Computed values

formula  symmetry  system  functional  remark  result
dissociative electron attachment to gas-phase InClI₂ yielding I⁻ and InClI  -  -  B2GP-PLYP-D3(BJ)//ωB97X-D3(BJ)  not checked against measurements  0 K thermochemical threshold energy -0.32 eV
gaseous GeH2F  -  name: fluorogermyl radical  binary-encounter-Bethe (BEB) theory on Hartree-Fock orbitals with an ωB97M-V threshold  -  total electron-impact ionization cross section at the peak 4.81 Å²
InGaZnO₄ quenched into the amorphous state at 3 K ps⁻¹  -  In atom (bonded to 6 O at 2.07 to 2.31 Å), pristine, quenched model 2  r²SCAN with semicore states  such values missed their lab check, which had only other elements; a learned potential made the glass  C_Q(¹¹⁵In) -246 MHz
a free-standing (-101) film of 8 cation layers cut from monoclinic (P21/c) HfO2  -  with 3 H2O taken up on each face per 35 Å² cell  r²SCAN+rVV10  not checked against measurements  energy measured from the monoclinic (P21/c) bulk and a reservoir of free H₂O at 0 K -69.8 meV per cation
bare molybdenum(110)  -  reaction Mo(PhEt)2 → C16H19Mo* + H* (by C-H scission; Mo(PhEt)2 = bis(ethylbenzene)molybdenum), A = 1.12 nm² per cell  r²SCAN+rVV10  crowded by its periodic images  transition-state Bader charge of the reacting Mo atom 0.26 e; transition-state Bader charge of the reacting C atom -0.38 e; transition-state Bader charge of the reacting H atom -0.17 e
CCC(ads) → C2(ads) + C(ads) on Al-terminated Al₃Ti(110)  -  -  harmonic transition-state theory on RPBE//rev-vdW-DF2  the surface itself rearranges; the barrier may be too low, as DFT didn't follow the whole path  200 °C forward rate constant, log10(k/s⁻¹) -13.8; 300 °C forward rate constant, log10(k/s⁻¹) -9.1; 400 °C forward rate constant, log10(k/s⁻¹) -5.8; log₁₀(k_−1/s⁻¹), reverse step, per site with θ = 1 for each reacting adsorbate, T = 300 °C 4.7
gas-phase reaction SiH3(NHiPr) → SiH3(NH2) + propene  -  -  CCSD(T)//PBE0-D3(BJ)  not checked against measurements  one-step activation enthalpy at 298 K 299.2 kJ mol⁻¹
non-crystalline In–Ga–Zn oxide with [In]:[Ga]:[Zn] = 1:3:6  -  Zn atom (neighbours O at 1.88, 1.93 and 2.04 Å; H at 1.74 Å; nearest metal Zn at 2.96 Å; 1.74 Å from the defect) at interstitial H (charge 0; as H on metal; nearest metals Zn at 1.7 Å, Zn at 1.7 Å, Ga at 2.8 Å, Zn at 2.8 Å and Zn at 3.1 Å)  LAK on r²SCAN geometries  a learned potential made the glass; the structure isn't a minimum in HSE06; this form is never the stable one in HSE06  s-projected atomic spin population (PAW sphere) -0.014 electrons; p-orbital spin population in the atom's PAW sphere 0.007 electrons; n_d↑ − n_d↓ in the atom's PAW sphere 0.078 electrons
adlayer of cymene on Ru(10-11)  -  1.59 nm² cell, cymene: p-cymene  r²SCAN+rVV10//rev-vdW-DF2  not checked against measurements  average chemisorption or physisorption energy per adsorbate at 0.6 per nm², negative if bound -3.46 eV; average chemisorption or physisorption energy per adsorbate at 1.3 per nm², negative if bound -3.19 eV; average chemisorption or physisorption energy per adsorbate at 1.9 per nm², negative if bound -3.06 eV
non-crystalline In–Ga–Zn oxide with [In]:[Ga]:[Zn] = 1:2:1  -  O atom (bonded to 2 Ga and 1 Zn; 3.56 Å from the defect) at interstitial H (charge -1; as a hydroxyl; nearest metals Ga at 2.5 Å, Ga at 2.6 Å, Ga at 2.9 Å, Ga at 3.0 Å and Zn at 3.2 Å)  LAK on r²SCAN geometries  such values missed their lab check; a learned potential made the glass; metals trap two of the electrons, and in HSE06 such forms are almost never as stable as charge +1  ¹⁷O quadrupolar coupling constant C_Q 4.76 MHz
Ir  Fm3̄m  freestanding 0.68-nm-thick (110)-oriented thin film, 5-atomic-layer slab, ordered Cl adsorption on the top side at a coverage of 9.5 × 10¹⁴ atoms/cm²  PBEsol on rescaled r²SCAN geometries  not checked against measurements; the adsorbed atoms are so close that they probably repel and overlap  adsorption energy per Cl atom relative to ½ Cl₂ (negative = bound, no ZPE) -1.65 eV
GaH⁻ formation by electron attachment to gas-phase GaHCl with loss of a neutral chlorine atom  -  -  r²SCAN-D4//ωB97X-D3(BJ)  not checked against measurements  0 K thermochemical threshold energy 2.88 eV
gaseous ZnHPh  -  name: hydrido(phenyl)zinc  ωB97M-V//ωB97X-D3(BJ)  the ion is at best metastable  Zn-centred 4s character of the orbital holding the additional electron in the structurally relaxed anion 32 %; H-centred 1s character of the orbital holding the additional electron in the structurally relaxed anion 13 %; C-centred 2p character of the orbital holding the additional electron in the structurally relaxed anion 8 %; C-centred 2s character of the orbital holding the additional electron in the structurally relaxed anion 5 %; weight of the relaxed anion's excess-electron orbital outside the span of the occupied free-atom shells 42 %; r_rms of the extra electron's orbital in the relaxed anion 2.4 Å
a single Cu adatom at an A step (with a square microfacet), with Mg in every second site of its edge, of Cu(111)  -  -  transition-state theory on RPBE with r²SCAN+rVV10's prefactor  the same calculation in r2SCAN+rVV10 missed its lab check on barriers; the adatom is metastable, as it's lower once it enters or rearranges the surface; the added element's arrangement is assumed  terrace hopping rate per path at 25 °C 7.1e+10 s⁻¹
Cl on O's site in amorphous In-Zn oxide (In:Zn = 1:3)  -  at an O site originally bonded to In at 2.08 Å, In at 2.11 Å, Zn at 2.15 Å, In at 2.35 Å, Fermi level at the conduction band minimum, against ½Cl2 and ½O2  HSE06 (relaxed in HSE06)  a learned potential made the glass; not checked against measurements; one site in one model  defect formation energy, q = +1 1.47 eV
tetragonal ZrO₂  -  silicon in an interstitial position (Siᵢ), chemical potentials referenced to the elemental phases  HSE06 hybrid DFT  a lower state may be missing; not checked against measurements  defect formation enthalpy with the Fermi energy at midgap -1.50 eV; lowest-formation-energy charge state at midgap 4 e; formation energy in the +4 charge state with the Fermi level at the valence band maximum -12.98 eV